Simulation summary

Calculations on tetragonal Ca₂MgSbN [P4/mmm] with r2SCAN meta-GGA yield a mean Ca Bader volume of 13.4 Å3, a mean Mg Bader volume of 7.1 Å3, a mean Sb Bader volume of 48.4 Å3 and a mean N Bader volume of 21.1 Å3. Calculations on La2ScPt4Zn3 [P-4m2] with r2SCAN meta-GGA yield a ⟨q_Bader⟩(La) of 1.63 e, a ⟨q_Bader⟩(Sc) of 1.58 e, a ⟨q_Bader⟩(Pt) of -1.33 e and a ⟨q_Bader⟩(Zn) of 0.16 e.